Calculated properties

* niobium gallium carbide MAX phase, uniaxial [11-20] strain of +2.4%: DFT-PBEsol volume 14.3 Å3/atom
* C5FeO5 [C2/c], at 1 GPa: rVV10 calculated minimum direct energy gap 3.338 eV
* trigonal Bi₄As₂Se₃ [P-3m1], uniaxial [1-100] strain of +1.5%, laterally clamped: r²SCANh calculated electronic band gap 0.89 eV
* trigonal ReTiS₄ [P-3m1], P = 4 GPa: rev-vdW-DF2 average DOS within approximately ±0.4 eV of the Fermi level 0.634 states/eV per atom, spin polarization near the Fermi level 7.97 %, maximum site-projected spin moment 0.380 μ_B